Calculated properties

According to r2SCAN+rVV10, Li2PtO4H4(OH)2 (C2) has a calculated band gap of 2.73 eV.
According to HSEsol, tetragonal RbCuZnS₂ (I4̄m2) has a calculated band gap of 2.46 eV.
At the HSE06 hybrid DFT level, Th(AsO4)Cl (Cmcm) shows a calculated band gap of 5.54 eV.
According to HSE06 hybrid DFT, monoclinic niobium oxide dichloride (P2/c) has a calculated band gap of 1.87 eV.
According to HSE06 hybrid DFT, monoclinic LiAl(CN₂)₂ (C2/m) has a calculated band gap of 4.67 eV.
At the r2SCAN0 level, tetragonal strontium fluoroberyllate (I4₁/amd) shows a calculated band gap of 11.16 eV.
According to HSE06 hybrid DFT, orthorhombic LiMnS₂ (Pnnm) has a calculated band gap of 1.51 eV.
At the r2SCAN meta-GGA level, tetragonal Hf₄CoP (P4/nbm) shows a calculated band gap of 0.00 eV.
At the HSE06 hybrid DFT level, orthorhombic Tl₂TeSe₄ (Cmcm) shows a calculated band gap of 0.78 eV.
According to HSE06 hybrid DFT, LuZn3N3 (P63/mmc) has a calculated band gap of 1.66 eV.
According to HSE06 hybrid DFT, tetragonal Pd₂ZrS₄ (I4₁/a) has a calculated band gap of 1.35 eV.
According to r2SCAN+rVV10, tetragonal Cs₃NiO₄ (I4̄2m) has a calculated band gap of 0.59 eV.
At the HSE06 hybrid DFT level, rhombohedral Ba₃ZnO₄ (R3̄c) shows a calculated band gap of 3.48 eV.
At the r2SCAN+U level, tetragonal K₂FeVF₆ (I4/mmm) shows a calculated band gap of 2.47 eV.
At the r2SCAN meta-GGA level, tetragonal NbSn₁₃ (P4/m) shows a calculated band gap of 0.00 eV.
At the HSE06 hybrid DFT level, orthorhombic Ti₂N₂IBr (Pmm2) shows a calculated band gap of 0.50 eV.